Computed values

Calculations on PbAs2O6 in P-31m, trigonal with r2SCAN yield a D_calc of 6.55 g/cm^3, an energy relative to competing phases of -74 meV per atom and a cohesive energy E_c of 4.21 eV per atom. As measured, it has a density of 6.42 g/cm³ (288 K, specific gravity 15/15 C, crystalline salt).

Calculations on RbSc19Zr4O4 in P-6m2, hexagonal with r2SCAN yield a D_calc of 3.84 g/cm^3, an energy relative to competing phases of 55 meV per atom, a cohesive energy E_c of 4.85 eV per atom and a total density of states (TDOS) at E_F of 0.66 per eV per atom.

With r2SCAN, we obtain for Ti8Ru16Si8H in Imm2, orthorhombic (ISPIN = 1) a D_calc of 8.66 g/cm^3, a cohesive energy E_c of 6.27 eV per atom and a total density of states (TDOS) at E_F of 0.285 per eV per atom.

With r²SCAN+U, we obtain for Al3VO6 in R-3 a D_calc of 4.23 g/cm^3 and an energy relative to competing phases of 35 meV per atom.

With r²SCAN+rVV10, we obtain for CdZnSi2As4 in I-4, tetragonal a D_calc of 4.94 g/cm^3, an energy relative to competing phases of 11 meV per atom and a cohesive energy E_c of 3.33 eV per atom.

Calculations on B7N5 in C2/m with r2SCAN yield a D_calc of 2.05 g/cm^3, an energy relative to competing phases of 237 meV per atom and a cohesive energy E_c of 6.52 eV per atom.

With r²SCAN+rVV10, we obtain for Na2PdPtIn in P2/m, monoclinic a D_calc of 7.20 g/cm^3, an energy relative to competing phases of 75 meV per atom, a cohesive energy E_c of 3.40 eV per atom and a total density of states (TDOS) at E_F of 0.31 per eV per atom.

With r²SCAN+rVV10, we obtain for CaRh(OH)Te2 in P3m1 a D_calc of 5.93 g/cm^3 and a cohesive energy E_c of 4.37 eV per atom.

With r²SCAN+rVV10, we obtain for SiB4CP4 in Cm, monoclinic a D_calc of 3.03 g/cm^3, an energy relative to competing phases of 52 meV per atom and a cohesive energy E_c of 5.60 eV per atom.

Calculations on CaInN in Pmma with r2SCAN yield a D_calc of 4.80 g/cm^3, a cohesive energy E_c of 3.67 eV per atom and a total density of states (TDOS) at E_F of 0.17 per eV per atom.

With r2SCAN, we obtain for NaSbO2 in C2/c a D_calc of 4.78 g/cm^3, an energy relative to competing phases of 15 meV per atom and a cohesive energy E_c of 3.93 eV per atom.

Calculations on CoFeV5N7 in P3m1, trigonal with r2SCAN yield a D_calc of 6.59 g/cm^3, an energy relative to competing phases of 65 meV per atom, a cohesive energy E_c of 5.67 eV per atom and a total density of states (TDOS) at E_F of 0.24 per eV per atom.

Calculations on MgNiIr in Imma with r2SCAN yield a D_calc of 10.54 g/cm^3, an energy relative to competing phases of 15 meV per atom, a cohesive energy E_c of 4.77 eV per atom and a total density of states (TDOS) at E_F of 0.68 per eV per atom.

Calculations on RaAc11Sb4Te8 in P4/mmm, tetragonal with r²SCAN+rVV10 yield a D_calc of 7.64 g/cm^3, an energy relative to competing phases of 19 meV per atom, a cohesive energy E_c of 4.85 eV per atom and a total density of states (TDOS) at E_F of 0.41 per eV per atom.

Calculations on Li2Pd5AlI4 in I4/mmm with r²SCAN+rVV10 yield a D_calc of 6.53 g/cm^3, an energy relative to competing phases of 22 meV per atom, a cohesive energy E_c of 3.63 eV per atom and a total density of states (TDOS) at E_F of 0.14 per eV per atom.

With r²SCAN+U, we obtain for Cu5NiMn6O16 in C2221, orthorhombic a D_calc of 5.61 g/cm^3, an energy relative to competing phases of 9 meV per atom and a total density of states (TDOS) at E_F of 0.07 per eV per atom.

Calculations on BeGa2SiAs4 in I-4 with r2SCAN yield a D_calc of 4.77 g/cm^3, an energy relative to competing phases of 4 meV per atom and a cohesive energy E_c of 3.57 eV per atom.

Calculations on NaTaS2 in P-6m2, hexagonal with r2SCAN yield a D_calc of 6.26 g/cm^3, an energy relative to competing phases of 14 meV per atom and a cohesive energy E_c of 5.09 eV per atom.

With r2SCAN, we obtain for Cr2Si9C9P4 in R3m a D_calc of 3.61 g/cm^3, an energy relative to competing phases of 71 meV per atom and a cohesive energy E_c of 5.72 eV per atom.

Calculations on CoRh2 in Immm, orthorhombic with r2SCAN yield a D_calc of 11.08 g/cm^3, an energy relative to competing phases of 80 meV per atom, a cohesive energy E_c of 5.12 eV per atom and a total density of states (TDOS) at E_F of 1.12 per eV per atom.

With r2SCAN, we obtain for MnRh2Al4 in R-3m a D_calc of 5.93 g/cm^3, an energy relative to competing phases of -8 meV per atom, a cohesive energy E_c of 4.88 eV per atom and a total density of states (TDOS) at E_F of 0.28 per eV per atom.

Calculations on CsAg2VSeS3 in P1, triclinic with r²SCAN+rVV10 yield a D_calc of 4.45 g/cm^3, an energy relative to competing phases of 69 meV per atom and a cohesive energy E_c of 3.75 eV per atom.

Calculations on Y3Bi2I2 in R-3m, rhombohedral with r²SCAN+D4 yield a D_calc of 6.44 g/cm^3, an energy relative to competing phases of -8 meV per atom and a total density of states (TDOS) at E_F of 0.22 per eV per atom.

With r2SCAN, we obtain for orthorhombic SiS2 a D_calc of 1.92 g/cm^3, an energy relative to competing phases of -440 meV per atom and a cohesive energy E_c of 4.28 eV per atom. Experimentally, it has a density of 2.02 g/cm³ (orthorhombic) and a cohesive energy of 4.21 eV per atom (heats of formation).